Simulation summary

hybrid DFT (HSE06) run on orthorhombic TaY3Se7 (space group Cmcm) finished: calculated smallest direct gap = 1.109 eV
DFT (PBEsol) run on rhombohedral NbLa2LiO6 (space group R3) finished: formation energy = -3.15 eV/atom